Simulation summary

crystal & space group & system & functional & remark & result & observed \\
\hline
Nb$_{2}$O$_{5}$ & Pmma & -2% equibiaxial strain in (001) & PBEsol & - & direction-averaged hole mass m$_{h}$ (harmonic mean) 1.683 m_e; strain energy E$_{s}$ 14.71 meV atom⁻¹; average in-plane normal stress (+ tensile, − compressive) -9.426 GPa & - \\
Cu$_{2}$Tl$_{2}$SiGeSe$_{8}$ & C2 & - & PBEsol & - & direction-averaged hole mass m$_{h}$ (harmonic mean) 0.143 m_e & - \\
hexagonal Y$_{2}$O$_{3}$ & P$\bar{3}$m1 & - & GLLB-SC & - & direction-averaged hole mass m$_{h}$ (harmonic mean) 1.350 m_e & - \\
Ga2TeSe4 & I4/m & - & GLLB-SC & - & direction-averaged hole mass m$_{h}$ (harmonic mean) 1.219 m_e & - \\
C$_{6}$H$_{14}$F$_{2}$N$_{2}$O$_{10}$Sn$_{2}$ & P$\bar{1}$ & at a pressure of 2 GPa & TASK & doubtful & direction-averaged hole mass m$_{h}$ (harmonic mean) 2.323 m_e & - \\
PbCd3S4 & Cc & - & r2SCAN & - & direction-averaged hole mass m$_{h}$ (harmonic mean) 0.960 m_e; E − E(Pm ordering) -9.785 meV atom⁻¹ & - \\
CsKTeSe & P3m1 & - & r2SCAN & - & direction-averaged hole mass m$_{h}$ (harmonic mean) 1.879 m_e & - \\
CsTaAs2O8 & C2/m & -1% biaxial strain in the (010) plane & PBEsol & doubtful & direction-averaged hole mass m$_{h}$ (harmonic mean) 4.462 m_e & - \\
Al$_{7}$PAs$_{2}$Sb$_{4}$ & R3m & - & mTASK & - & direction-averaged hole mass m$_{h}$ (harmonic mean) 0.326 m_e & - \\
Pb3Ti2SnO9 & Cm & -4.5% uniaxial strain along [001], other dimensions held & PBEsol & - & direction-averaged hole mass m$_{h}$ (harmonic mean) 0.526 m_e; strain energy E$_{s}$ 23.04 meV atom⁻¹; uniaxial tensile stress (negative in compression) -12.85 GPa & - \\
RbLiPb$_{2}$S$_{3}$ & Cm & - & rVV10 & - & direction-averaged hole mass m$_{h}$ (harmonic mean) 1.969 m_e & - \\
Pt$_{5}$O$_{8}$ & F$\bar{4}$3m & - & r²SCAN+rVV10 & doubtful: the gap is so narrow that the bands may be inverted & direction-averaged hole mass m$_{h}$ (harmonic mean) 2.976 m_e & - \\
chalcopyrite-type ZnGeP$_{2}$ & - & -0.5% equibiaxial strain in (110) & r2SCAN & - & direction-averaged hole mass m$_{h}$ (harmonic mean) 0.230 m_e; strain energy E$_{s}$ 0.631 meV atom⁻¹; average in-plane normal stress (+ tensile, − compressive) -0.957 GPa & unstrained ZnGeP2 (I-42d): hole mass 0.5 m_e (260 to 430 K, transport) \\
CH$_{3}$N$_{3}$O$_{2}$Se & P$\bar{1}$ & same cell size and shape as CH$_{3}$N$_{3}$O$_{2}$S & r²SCAN+D3(BJ) & doubtful & direction-averaged hole mass m$_{h}$ (harmonic mean) 3.452 m_e & - \\
Mg3ZnPb2S4Se2 & P1 & +0.75% biaxial strain in the (001) plane & r2SCAN & - & direction-averaged hole mass m$_{h}$ (harmonic mean) 1.376 m_e; strain energy E$_{s}$ 0.449 meV atom⁻¹; average in-plane normal stress (+ tensile, − compressive) 0.397 GPa & - \\
CuNbO3 & R-3 & - & EV93 & doubtful & direction-averaged hole mass m$_{h}$ (harmonic mean) 4.779 m_e & - \\
C$_{6}$H$_{2}$B$_{2}$Br$_{2}$Se$_{4}$ & P$\bar{1}$ & same cell size and shape as C$_{6}$H$_{2}$B$_{2}$Cl$_{2}$Se$_{4}$ & r²SCAN+D3(BJ) & doubtful & direction-averaged hole mass m$_{h}$ (harmonic mean) 3.402 m_e & - \\
PbMn2F6 & P-31m & - & WC & doubtful & direction-averaged hole mass m$_{h}$ (harmonic mean) 2.895 m_e & - \\
Pb$_{4}$SSe$_{2}$Te & Cmme & - & r2SCAN & doubtful & direction-averaged hole mass m$_{h}$ (harmonic mean) 0.134 m_e & - \\
Li$_{2}$LaSbTe$_{3}$S & Pm & - & PBEsol & - & direction-averaged hole mass m$_{h}$ (harmonic mean) 0.280 m_e & - \\
Hf$_{4}$SnS$_{9}$Se & P3m1 & - & TASK & - & direction-averaged hole mass m$_{h}$ (harmonic mean) 0.367 m_e & - \\
Cu$_{2}$ScIn$_{5}$P$_{4}$S$_{4}$ & I$\bar{4}$2m & - & r2SCAN & - & direction-averaged hole mass m$_{h}$ (harmonic mean) 1.151 m_e & - \\
Na$_{2}$ZnBr$_{4}$ & Cmmm & +1% equibiaxial strain in (001) & GLLB-SC & doubtful & direction-averaged hole mass m$_{h}$ (harmonic mean) 1.379 m_e & - \\
Ba$_{2}$GaNbO$_{6}$ & P4/mmm & - & r2SCAN & doubtful & direction-averaged hole mass m$_{h}$ (harmonic mean) 1.515 m_e & - \\
Sn$_{3}$Pb$_{3}$Se$_{5}$Te & P4mm & - & MS-PBEl & - & direction-averaged hole mass m$_{h}$ (harmonic mean) 0.332 m_e & - \\
CaBeAsH & P3m1 & same cell size and shape as CaBePH & PBEsol+D3(BJ) & - & direction-averaged hole mass m$_{h}$ (harmonic mean) 0.293 m_e & - \\
CdPb$_{4}$SSe$_{4}$ & I4/m & same cell size and shape as MgPb$_{4}$SSe$_{4}$ & r2SCAN & - & direction-averaged hole mass m$_{h}$ (harmonic mean) 0.254 m_e & - \\
Mg$_{2}$AgAlTe$_{4}$ & I$\bar{4}$2m & - & PBEsol & - & direction-averaged hole mass m$_{h}$ (harmonic mean) 0.378 m_e; G$_{Hill}$ 13.69 GPa; VRH-averaged elastic modulus E 37.05 GPa; elastic tensor component C$_{11}$ 53.84 GPa; elastic tensor component C$_{12}$ 36.65 GPa & - \\
Sn3Ge5Se8 & P1 & - & r2SCAN & - & direction-averaged hole mass m$_{h}$ (harmonic mean) 0.399 m_e & - \\
Mg$_{4}$Zn$_{3}$O$_{7}$ & R$\bar{3}$m & - & mBJ & - & direction-averaged hole mass m$_{h}$ (harmonic mean) 1.581 m_e & - \\
SrGe$_{2}$I$_{6}$ & C2/m & - & r²SCAN+rVV10 & doubtful: two programs disagree under rev-vdW-DF2 & direction-averaged hole mass m$_{h}$ (harmonic mean) 1.189 m_e & - \\
Rb$_{3}$NbO$_{4}$ & I$\bar{4}$2m & - & SCAN & - & direction-averaged hole mass m$_{h}$ (harmonic mean) 4.030 m_e & - \\